- gas-phase ligand exchange Ir(hfac)(CO)2 + Zn(C2H5)2 → Ir(C2H5)(CO)2 + Zn(C2H5)(hfac), hfac: hexafluoroacetylacetonate: PBE0-D3(BJ)//ωB97X-D3(BJ) (remark: not checked against measurements) reaction enthalpy at 298 K 9.0 kJ/mol
- the gas-phase abstraction Nb(CH3)3Cl2 + SiCl3 → Nb(CH3)3Cl + SiCl4: r2SCAN-D4//ωB97X-D3(BJ) (remark: the same calculation in ωB97M-V missed its lab check on transition metals' reaction enthalpies) reaction enthalpy at 298 K -52.2 kJ/mol
- the gas-phase protolysis Mo(CH3O)Cl3 + CH3OH → Mo(CH3O)2Cl2 + HCl: r2SCAN-D4//ωB97X-D3(BJ) (remark: the same calculation in ωB97M-V missed its lab check on transition metals' reaction enthalpies) reaction enthalpy at 298 K 12.6 kJ/mol
- gas-phase oxidative addition of HF to Rh(Me-amd)(CO) to give RhH(Me-amd)F(CO), Me-amd: N,N'-dimethylacetamidinate: PW6B95-D3(BJ)//ωB97X-D3(BJ) (remark: the same calculation in ωB97M-V missed its lab check on transition metals' reaction enthalpies) reaction enthalpy at 298 K -52.8 kJ/mol
- vapor-phase conversion of TaH(CH3)2Cl2 and BH3 into TaH2(CH3)Cl2 and BH2CH3 by exchange of ligands: PW6B95-D3(BJ)//ωB97X-D3(BJ) (remark: not checked against measurements) reaction enthalpy at 298 K -8.5 kJ/mol
- the gas-phase abstraction GeCl2 + GeH3 → GeCl + GeH3Cl: r2SCAN-D4//ωB97X-D3(BJ) reaction enthalpy at 298 K 7.8 kJ/mol
- the gas-phase ligand exchange NbH2Cl3 + BH3 → NbH3Cl2 + BH2Cl: CCSD(T)//ωB97X-D3(BJ) (remark: not checked against measurements) reaction enthalpy at 298 K 29.8 kJ/mol
- vapor-phase conversion of HfI4 and Al(C2H5)3 into Hf(C2H5)I3 and Al(C2H5)2I by exchange of ligands: PW6B95-D3(BJ)//ωB97X-D3(BJ) (remark: not checked against measurements) reaction enthalpy at 298 K 6.5 kJ/mol
- protolytic elimination of HCl from SiH2ClF + HF to form SiH2F2 in the gas phase: PBE0-D3(BJ)//ωB97X-D3(BJ) reaction enthalpy at 298 K -42.9 kJ/mol
- protolytic elimination of CH4 from Ti(CH3)Cl3 + CH3OH to form Ti(CH3O)Cl3 in the gas phase: PBE0-D3(BJ)//ωB97X-D3(BJ) (remark: the same calculation in ωB97M-V missed its lab check on transition metals' reaction enthalpies) reaction enthalpy at 298 K -173.2 kJ/mol
- gas-phase insertion reaction of GeH2 with WF6 giving W(GeH2F)F5: r2SCAN-D4//ωB97X-D3(BJ) (remark: the same calculation in ωB97M-V missed its lab check on transition metals' reaction enthalpies) reaction enthalpy at 298 K -72.1 kJ/mol
- the gas-phase ligand exchange Si(CH2CH3)3(CH3) + Zn(C2H5)2 → Si(CH2CH3)4 + Zn(C2H5)(CH3): r2SCAN-D4//ωB97X-D3(BJ) (remark: not checked against measurements) reaction enthalpy at 298 K -8.9 kJ/mol